An O atom (neighbours Ga at 1.84 Å (which has 4 O), Zn at 2.02 Å (4 O), In at 2.09 Å (6 O)) in amorphous InGaZnO4 of low density (4.75 g/cm³) (defect-free, quenched sample 3, 1 eV broadening, energy scale calibrated to ZnO's measured peak) was studied in LAK with a full core hole on r2SCAN geometries (remark: such values missed their lab check; a learned potential made the glass), where its onset of the O K-edge absorption (where the cross-section reaches 0.25 Mb) equals 531.65 eV, its centroid of the O K-edge absorption (over 528 to 548 eV) equals 538.68 eV, its peak energy of the O K-edge absorption (1st of 4 peaks) equals 533.0 eV, its peak energy of the O K-edge absorption (2nd of 4 peaks) equals 535.7 eV, its peak energy of the O K-edge absorption (3rd of 4 peaks) equals 540.6 eV and its peak energy of the O K-edge absorption (4th of 4 peaks) equals 544.8 eV.
Within r2SCAN with a full core hole, an O atom (neighbours Zn at 1.92 Å (which has 4 O), In at 2.04 Å (6 O), In at 2.06 Å (6 O)) in amorphous In-Ga-Zn oxide (In:Ga:Zn = 5:1:3) (defect-free, quenched sample 4, 1 eV broadening, energy scale calibrated to ZnO's measured peak) (remark: such values missed their lab check; a learned potential made the glass) is found to have an onset of the O K-edge absorption (where the cross-section reaches 0.25 Mb) of 531.43 eV, a centroid of the O K-edge absorption (over 528 to 548 eV) of 538.49 eV, a peak energy of the O K-edge absorption (1st of 2 peaks) of 533.0 eV and a peak energy of the O K-edge absorption (2nd of 2 peaks) of 537.2 eV.
Within r2SCAN with half a core hole, an O atom (neighbours Ga at 1.84 Å (which has 4 O), Zn at 1.94 Å (4 O), Zn at 2.00 Å (4 O), In at 2.41 Å (5 O)) in a-InGaZnO (In:Ga:Zn = 1:1:4) (melt-quench model no. 3, without defects, 1 eV smearing, energy calibration from the experimental ZnO peak position) (remark: such values missed their lab check; a learned potential made the glass) is found to have an onset of the O K-edge absorption (where the cross-section reaches 0.25 Mb) of 532.27 eV, a centroid of the O K-edge absorption (over 528 to 548 eV) of 538.95 eV, a peak energy of the O K-edge absorption (1st of 2 peaks) of 537.7 eV and a peak energy of the O K-edge absorption (2nd of 2 peaks) of 543.3 eV.
Within r2SCAN with half a core hole, the O atom (of those within 4 Å) whose 1s level changes most at an O vacancy (charge 0) in a-InGaZnO (In:Ga:Zn = 1:3:2) (remark: such values missed their lab check; a learned potential made the glass) is found to have an onset of the O K-edge absorption (where the cross-section reaches 0.25 Mb, with 1 eV broadening, calibrated to ZnO's measured peak, mean over the 3 sites where it's bonded to 1 In and 2 Ga) of 531.83 eV, an onset of the O K-edge absorption (where the cross-section reaches 0.25 Mb, with 1 eV broadening, calibrated to ZnO's measured peak, mean over the 3 sites where it's bonded to 1 In, 2 Ga and 1 Zn) of 532.01 eV, a centroid of the O K-edge absorption (over 528 to 548 eV, with 1 eV broadening, calibrated to ZnO's measured peak, mean over 16 sites) of 538.99 eV, a centroid of the O K-edge absorption (over 528 to 548 eV, with 1 eV broadening, calibrated to ZnO's measured peak, lowest of 16 sites) of 538.56 eV, a centroid of the O K-edge absorption (over 528 to 548 eV, with 1 eV broadening, calibrated to ZnO's measured peak, highest of 16 sites) of 539.28 eV and a scatter (1σ) of the centroid of the O K-edge absorption (over 16 sites) of 0.22 eV.
An O atom (neighbours Ga at 1.84 Å (which has 4 O), In at 2.08 Å (5 O), In at 2.16 Å (6 O)) in a-InGaZnO (In:Ga:Zn = 3:1:1) (melt-quench model no. 4, without defects, 1 eV smearing, energy calibration from the experimental ZnO peak position) was studied in r2SCAN with half a core hole (remark: such values missed their lab check; a learned potential made the glass), where its onset of the O K-edge absorption (where the cross-section reaches 0.25 Mb) equals 531.54 eV, its centroid of the O K-edge absorption (over 528 to 548 eV) equals 538.63 eV, its peak energy of the O K-edge absorption (1st of 3 peaks) equals 534.2 eV, its peak energy of the O K-edge absorption (2nd of 3 peaks) equals 538.8 eV and its peak energy of the O K-edge absorption (3rd of 3 peaks) equals 541.4 eV.
An O atom (neighbours Zn at 1.89 Å (which has 4 O), Zn at 1.92 Å (4 O), In at 2.04 Å (5 O)) in amorphous In-Ga-Zn oxide (In:Ga:Zn = 3:1:2) (defect-free, quenched sample 1, 1 eV broadening, energy scale calibrated to ZnO's measured peak) was studied in r2SCAN with a full core hole (remark: such values missed their lab check; a learned potential made the glass), where its onset of the O K-edge absorption (where the cross-section reaches 0.25 Mb) equals 531.32 eV, its centroid of the O K-edge absorption (over 528 to 548 eV) equals 538.81 eV, its peak energy of the O K-edge absorption (1st of 4 peaks) equals 534.7 eV, its peak energy of the O K-edge absorption (2nd of 4 peaks) equals 537.3 eV, its peak energy of the O K-edge absorption (3rd of 4 peaks) equals 544.3 eV and its peak energy of the O K-edge absorption (4th of 4 peaks) equals 545.9 eV.
Within LAK with a full core hole on r2SCAN geometries, the mean spectrum of 32 random O atoms in amorphous ternary oxide containing indium and gallium in a mole ratio of 1 to 1 (defect-free, 1 eV broadening, energy axis calibrated against the measured ZnO peak) (remark: such values missed their lab check; a learned potential made the glass) is found to have an onset of the O K-edge absorption (where the cross-section reaches 0.25 Mb) of 531.88 eV, a centroid of the O K-edge absorption (over 528 to 548 eV) of 538.52 eV, a peak energy of the O K-edge absorption (1st of 2 peaks) of 534.4 eV and a peak energy of the O K-edge absorption (2nd of 2 peaks) of 537.7 eV.
An O atom (neighbours Ga at 1.86 Å (which has 5 O), Ga at 1.89 Å (4 O), Ga at 1.91 Å (5 O); 2.31 Å from the defect) at an O vacancy (charge +2; the missing O was bonded to 4 Ga; nearest metals Ga at 1.9 Å, Ga at 2.1 Å, Ga at 2.4 Å, Ga at 2.6 Å and Ga at 3.1 Å) in Ga2O3 in the amorphous phase (1 eV line broadening, absolute energy scale set by the measured peak of ZnO) was studied in LAK with a full core hole on r2SCAN geometries (remark: such values missed their lab check; a learned potential made the glass), where its onset of the O K-edge absorption (where the cross-section reaches 0.25 Mb) equals 533.07 eV, its centroid of the O K-edge absorption (over 528 to 548 eV) equals 538.97 eV and its peak energy of the O K-edge absorption (the only peak) equals 534.8 eV.
Within LAK with a full core hole on r2SCAN geometries, an O atom (neighbours Zn at 1.90 Å (which has 4 O), Zn at 1.96 Å (4 O), Zn at 1.98 Å (5 O), Zn at 2.03 Å (4 O)) in a-InGaZnO (In:Ga:Zn = 5:1:6) (melt-quench model no. 2, without defects, 1 eV smearing, energy calibration from the experimental ZnO peak position) (remark: such values missed their lab check; a learned potential made the glass) is found to have an onset of the O K-edge absorption (where the cross-section reaches 0.25 Mb) of 531.71 eV, a centroid of the O K-edge absorption (over 528 to 548 eV) of 538.83 eV, a peak energy of the O K-edge absorption (1st of 2 peaks) of 534.4 eV and a peak energy of the O K-edge absorption (2nd of 2 peaks) of 546.6 eV.
An O atom (neighbours In at 2.13 Å (which has 5 O), In at 2.16 Å (6 O), In at 2.22 Å (5 O), In at 2.31 Å (6 O)) in amorphous ternary oxide containing indium and gallium in a mole ratio of 3 to 1 (melt-quench model no. 3, without defects, 1 eV smearing, energy calibration from the experimental ZnO peak position) was studied in r2SCAN with a full core hole (remark: such values missed their lab check; a learned potential made the glass), where its onset of the O K-edge absorption (where the cross-section reaches 0.25 Mb) equals 531.68 eV, its centroid of the O K-edge absorption (over 528 to 548 eV) equals 538.18 eV, its peak energy of the O K-edge absorption (1st of 4 peaks) equals 533.3 eV, its peak energy of the O K-edge absorption (2nd of 4 peaks) equals 536.0 eV, its peak energy of the O K-edge absorption (3rd of 4 peaks) equals 539.1 eV and its peak energy of the O K-edge absorption (4th of 4 peaks) equals 546.2 eV.
An O atom (neighbours Ga at 1.85 Å (which has 4 O), Zn at 1.95 Å (4 O), In at 2.09 Å (4 O); 3.35 Å from the defect) at an O vacancy (charge 0; the missing O was bonded to 1 In, 2 Ga and 1 Zn; nearest metals Ga at 1.6 Å, In at 1.6 Å, Zn at 1.9 Å, Ga at 3.2 Å and Ga at 3.2 Å) in a-InGaZnO (In:Ga:Zn = 1:2:1) (1 eV line broadening, absolute energy scale set by the measured peak of ZnO) was studied in r2SCAN with half a core hole (remark: such values missed their lab check; a learned potential made the glass; includes a lasting rearrangement of the glass), where its onset of the O K-edge absorption (where the cross-section reaches 0.25 Mb) equals 531.78 eV, its centroid of the O K-edge absorption (over 528 to 548 eV) equals 538.71 eV and its peak energy of the O K-edge absorption (the only peak) equals 536.8 eV.
An O atom (of a hydroxyl; neighbours In at 2.19 Å (which has 6 O), In at 2.20 Å (6 O); H at 0.983 Å; 0.98 Å from the defect) at interstitial H (charge +1; as a hydroxyl; nearest metals In at 2.4 Å, In at 2.8 Å, In at 2.8 Å, In at 2.9 Å and Ga at 3.0 Å) in a-InGaZnO (In:Ga:Zn = 4:1:1) (1 eV line broadening, absolute energy scale set by the measured peak of ZnO) was studied in r2SCAN with half a core hole (remark: such values missed their lab check; a learned potential made the glass), where its onset of the O K-edge absorption (where the cross-section reaches 0.25 Mb) equals 532.85 eV, its centroid of the O K-edge absorption (over 528 to 548 eV) equals 539.69 eV, its peak energy of the O K-edge absorption (1st of 2 peaks) equals 534.4 eV and its peak energy of the O K-edge absorption (2nd of 2 peaks) equals 539.6 eV.
An O atom (neighbours Ga at 1.80 Å (which has 5 O), Zn at 1.94 Å (4 O), In at 2.08 Å (6 O)) in a-InGaZnO (In:Ga:Zn = 2:1:2) (melt-quench model no. 2, without defects, 1 eV smearing, energy calibration from the experimental ZnO peak position) was studied in r2SCAN with half a core hole (remark: such values missed their lab check; a learned potential made the glass), where its onset of the O K-edge absorption (where the cross-section reaches 0.25 Mb) equals 532.76 eV, its centroid of the O K-edge absorption (over 528 to 548 eV) equals 538.91 eV, its peak energy of the O K-edge absorption (1st of 3 peaks) equals 534.9 eV, its peak energy of the O K-edge absorption (2nd of 3 peaks) equals 538.2 eV and its peak energy of the O K-edge absorption (3rd of 3 peaks) equals 540.7 eV.
An O atom (neighbours In at 2.15 Å (which has 6 O), In at 2.15 Å (5 O), In at 2.22 Å (6 O), In at 2.60 Å (5 O)) in In2O3 in the amorphous phase (melt-quench model no. 1, without defects, 1 eV smearing, energy calibration from the experimental ZnO peak position) was studied in r2SCAN with a full core hole (remark: such values missed their lab check; a learned potential made the glass), where its onset of the O K-edge absorption (where the cross-section reaches 0.25 Mb) equals 531.23 eV, its centroid of the O K-edge absorption (over 528 to 548 eV) equals 537.79 eV, its peak energy of the O K-edge absorption (1st of 3 peaks) equals 532.8 eV, its peak energy of the O K-edge absorption (2nd of 3 peaks) equals 537.1 eV and its peak energy of the O K-edge absorption (3rd of 3 peaks) equals 539.5 eV.
Within r2SCAN with half a core hole, an O atom (neighbours Zn at 2.00 Å (which has 4 O), Zn at 2.01 Å (4 O), In at 2.09 Å (5 O), In at 2.25 Å (6 O)) in amorphous ternary oxide containing indium and zinc in a mole ratio of 1 to 1 (melt-quench model no. 4, without defects, 1 eV smearing, energy calibration from the experimental ZnO peak position) (remark: such values missed their lab check; a learned potential made the glass) is found to have an onset of the O K-edge absorption (where the cross-section reaches 0.25 Mb) of 531.65 eV, a centroid of the O K-edge absorption (over 528 to 548 eV) of 538.53 eV, a peak energy of the O K-edge absorption (1st of 3 peaks) of 535.2 eV, a peak energy of the O K-edge absorption (2nd of 3 peaks) of 538.2 eV and a peak energy of the O K-edge absorption (3rd of 3 peaks) of 545.4 eV.
Within r2SCAN with a full core hole, an O atom (neighbours In at 2.08 Å (which has 5 O), In at 2.11 Å (6 O), In at 2.14 Å (5 O)) in a-InGaZnO (In:Ga:Zn = 2:1:1) (melt-quench model no. 1, without defects, 1 eV smearing, energy calibration from the experimental ZnO peak position) (remark: such values missed their lab check; a learned potential made the glass) is found to have an onset of the O K-edge absorption (where the cross-section reaches 0.25 Mb) of 531.54 eV, a centroid of the O K-edge absorption (over 528 to 548 eV) of 538.50 eV, a peak energy of the O K-edge absorption (1st of 2 peaks) of 533.1 eV and a peak energy of the O K-edge absorption (2nd of 2 peaks) of 540.2 eV.
Within LAK with a full core hole on r2SCAN geometries, an O atom (neighbours Zn at 1.92 Å (which has 4 O), Zn at 1.97 Å (6 O), In at 2.12 Å (5 O), Ga at 2.17 Å (6 O); 2.95 Å from the defect) at an O vacancy (charge 0; the missing O was bonded to 1 In, 1 Ga and 2 Zn; nearest metals Zn at 1.8 Å, Ga at 2.1 Å, In at 2.5 Å, Zn at 2.6 Å and Zn at 2.9 Å) in amorphous In-Ga-Zn oxide (In:Ga:Zn = 1:1:2) (1 eV broadening, energy scale calibrated to ZnO's measured peak) (remark: such values missed their lab check; a learned potential made the glass) is found to have an onset of the O K-edge absorption (where the cross-section reaches 0.25 Mb) of 531.36 eV, a centroid of the O K-edge absorption (over 528 to 548 eV) of 538.67 eV, a peak energy of the O K-edge absorption (1st of 3 peaks) of 535.2 eV, a peak energy of the O K-edge absorption (2nd of 3 peaks) of 538.6 eV and a peak energy of the O K-edge absorption (3rd of 3 peaks) of 546.6 eV.
Within r2SCAN with half a core hole, an O atom (neighbours Zn at 1.97 Å (which has 4 O), Zn at 1.99 Å (4 O), Zn at 1.99 Å (4 O), In at 2.16 Å (5 O)) in amorphous ternary oxide containing indium and zinc in a mole ratio of 1 to 3 (melt-quench model no. 1, without defects, 1 eV smearing, energy calibration from the experimental ZnO peak position) (remark: such values missed their lab check; a learned potential made the glass) is found to have an onset of the O K-edge absorption (where the cross-section reaches 0.25 Mb) of 531.88 eV, a centroid of the O K-edge absorption (over 528 to 548 eV) of 538.73 eV, a peak energy of the O K-edge absorption (1st of 5 peaks) of 533.2 eV, a peak energy of the O K-edge absorption (2nd of 5 peaks) of 535.5 eV, a peak energy of the O K-edge absorption (3rd of 5 peaks) of 537.8 eV and a peak energy of the O K-edge absorption (4th of 5 peaks) of 542.8 eV.
Within r2SCAN with half a core hole, an O atom (neighbours Ga at 1.82 Å (which has 4 O), In at 2.06 Å (5 O), In at 2.15 Å (5 O)) in a-InGaZnO (In:Ga:Zn = 4:2:3) (melt-quench model no. 4, without defects, 1 eV smearing, energy calibration from the experimental ZnO peak position) (remark: such values missed their lab check; a learned potential made the glass) is found to have an onset of the O K-edge absorption (where the cross-section reaches 0.25 Mb) of 531.71 eV, a centroid of the O K-edge absorption (over 528 to 548 eV) of 539.07 eV, a peak energy of the O K-edge absorption (1st of 3 peaks) of 536.0 eV, a peak energy of the O K-edge absorption (2nd of 3 peaks) of 538.0 eV and a peak energy of the O K-edge absorption (3rd of 3 peaks) of 542.3 eV.
An O atom (neighbours Ga at 1.87 Å (which has 4 O), Ga at 1.88 Å (4 O), Zn at 2.10 Å (5 O)) in a-InGaZnO (In:Ga:Zn = 2:2:1) (melt-quench model no. 2, without defects, 1 eV smearing, energy calibration from the experimental ZnO peak position) was studied in LAK with a full core hole on r2SCAN geometries (remark: such values missed their lab check; a learned potential made the glass), where its onset of the O K-edge absorption (where the cross-section reaches 0.25 Mb) equals 532.21 eV, its centroid of the O K-edge absorption (over 528 to 548 eV) equals 538.55 eV, its peak energy of the O K-edge absorption (1st of 2 peaks) equals 534.4 eV and its peak energy of the O K-edge absorption (2nd of 2 peaks) equals 538.4 eV.
An O atom (neighbours Ga at 1.93 Å (which has 4 O), Zn at 1.96 Å (3 O), Zn at 1.97 Å (4 O), In at 2.25 Å (6 O); 2.26 Å from the defect) at an O vacancy (charge 0; the missing O was bonded to 2 In, 1 Ga and 1 Zn; nearest metals Zn at 1.8 Å, In at 1.8 Å, Ga at 2.3 Å, In at 2.6 Å and Zn at 3.3 Å) in amorphous In-Ga-Zn oxide (In:Ga:Zn = 1:3:6) (1 eV broadening, energy scale calibrated to ZnO's measured peak) was studied in r2SCAN with half a core hole (remark: such values missed their lab check; a learned potential made the glass; it may ionize in a larger cell), where its onset of the O K-edge absorption (where the cross-section reaches 0.25 Mb) equals 531.87 eV, its centroid of the O K-edge absorption (over 528 to 548 eV) equals 538.90 eV, its peak energy of the O K-edge absorption (1st of 4 peaks) equals 535.9 eV, its peak energy of the O K-edge absorption (2nd of 4 peaks) equals 538.0 eV, its peak energy of the O K-edge absorption (3rd of 4 peaks) equals 541.4 eV and its peak energy of the O K-edge absorption (4th of 4 peaks) equals 545.8 eV.